First-principles data

At the SevenNet-0 (machine-learned potential) level, MgCu3O4 in P3m1 shows a volume of 11.8 Å³ per atom.

According to PBE, SrLaFeO4 in Cmcm has a density of 6.061 g/cm³, a mean distance to the nearest neighbour of 2.138 Å, a lattice constant a of 5.367 Å, a lattice constant b of 13.15 Å, a lattice constant c of 5.379 Å and a mean distance from the Fe site to its 6 nearest neighbours of 2.026 Å.

At the PBEsol level, cubic pyrochlore calcium pyrotantalate shows a formation energy of -3.12 eV per atom.

At the vdW-DF level, molybdenum monoarsenide in P6_3/mmc (remark: doubtful: it includes the strain energy of another functional's geometry) shows a formation energy of 0.04 eV per atom.

According to PET-OMAD-S (machine-learned potential), Cd3TeS2 in Cmc2_1 (+1.2% uniaxial strain along [100]) has an energy relative to the unstrained cell of 0.564 meV/atom and a uniaxial stress, positive in tension of 0.535 GPa.

According to r²SCAN, InTe in Fm-3m (+0.5% biaxial strain in the (001) plane) has a lowest optical phonon at the zone centre (negative if imaginary) of 75.43 cm⁻¹.

At the PBEsol level, Mn3Fe3Ni4 in P4/mmm (+1.2% uniaxial strain along [110]) (remark: doubtful) shows a mean transverse strain of -0.428 %.

Measurements on CuCo2O4 (spinel, Fd-3m) find an optical gap of 1.38 eV (powder, direct transition, 32 nm crystallites, diffuse reflectance). According to revPBE, CuCo2O4 in R3m has a calculated band gap of 0.00 eV.

In experiments on TiC (Fm-3m), the shear modulus is 178 GPa (ceramic, 96% dense, pulse-echo ultrasonic), the Poisson's ratio is 0.189, the longitudinal speed of sound is 10.09 km/s (ceramic, 96% dense, pulse-echo ultrasonic), the transverse speed of sound is 6.1 km/s (ceramic, 96% dense, pulse-echo ultrasonic) and the Debye temperature is 940 K (from elastic constants, per gram-atom of alloy). According to PBEsol, B1 titanium(IV) carbide (remark: doubtful) has a shear modulus (Hill average) of 190.9 GPa, a Poisson's ratio (Hill average) of 0.211, a longitudinal speed of sound in a polycrystal of 10.19 km/s, a transverse speed of sound in a polycrystal of 6.166 km/s and an elastic Debye temperature of 944.8 K.

According to MS2, Zr2CS2 in I4/mmm (on the lattice of Ti2CS2) (remark: doubtful) has a density of states within about 0.2 eV of the Fermi level of 0.088 states/eV per atom.

At the PBE level, CuNi3Sn2Bi in Cm (-2% uniaxial strain along [001]) shows a calculated band gap of 0.00 eV.

At the PBEsol level, BST 50/50 in Cm shows a lattice constant a of 5.581 Å, a lattice constant b of 5.573 Å, a lattice constant c of 7.877 Å, a density of 5.649 g/cm³, a mean distance to the nearest neighbour of 2.060 Å and a β of the conventional cell of 90.11 °.

At the LAK level, α-caesium lead bromide (+0.75% shear strain between [001] and [110]) shows an electron effective mass of 0.26 electron masses.

According to LDA, Li2SbVO6 in R-3 has a hole mass (harmonic mean over directions) of 1.735 m_e.

According to r²SCAN+SOC, LaGeSi in I-4m2 has a density of states within about 0.2 eV of the Fermi level of 0.410 states/eV per atom.

According to PBEsol, NbMo in Cmmm (-1.5% biaxial strain in the (100) plane) (remark: without LO-TO splitting) has a highest zone-center phonon of 267 cm⁻¹.